Simulation summary

MgSrBa₂ in P4mm, #99; LDA; DOS within ~0.2 eV of EF 0.994 states/eV per atom; Fermi velocity averaged over the Fermi surface 3.150 10⁵ m/s
(0001) Pd₂TeSe₆ surface in P3̄1m, #162, t_film = 14.5 Å; PBEsol; DOS within ~0.2 eV of EF 0.443 states/eV per atom
(1 0 1) ZnAgY₄ surface in P4/mmm, #123, t_film = 10.2 Å; LDA (VWN); DOS within ~0.2 eV of EF 1.441 states/eV per atom
CaCo2Si2, (100) film, about 10 Å thick, with Pd for the outermost Co; MS0; DOS within ~0.2 eV of EF 0.524 states/eV per atom